ωB97M-V/C-PCM//B3LYP-D4 with no outer waters and a literature proton hydration energy run on dissociation of [WO(O2)(OH)2(H2O)2] into [WO2(O2)(OH)]⁻, H⁺ and 2 H2O in water, ligand, in any protonation state: peroxide (remark: the same calculation in ωB97M-V/SMD missed its lab check) finished: pKa value at 25 °C = -0.9